Calculated properties

Neutral interstitial silicon in orthorhombic BaSi6N8O (#44) (vs. pure elements, 32 atoms/cell) was studied in DFT (LDA) (remark: doubtful: it includes the strain energy of another functional's geometry), where its energy of formation equals 4.01 eV.
A neutral Hf vacancy (16-fold site) in Hf3Ni2Si3 (Cmcm) (48-atom cell, from the pure elements) was studied in SevenNet-l3i5 (machine-learned potential), where its energy of formation equals 3.22 eV.